First-principles data

At the mBJ level, ordered Ga0.875Al0.125N in Cm shows a hole conductivity effective mass (directional harmonic mean) of 0.605 mₑ.